Computed values

With PET-OMAD-S (machine-learned potential), we obtain for the (001) facet of TiNb (P4/nmm) (12.9-Å-thick slab) a surface energy of 1.62 J/m2.
Calculations on a neutral Sc vacancy in MgScCo4B4 (P4/mmm) (40-atom cell) with HISS yield a density of states within about 0.4 eV of the Fermi level of 0.200 states/eV per atom.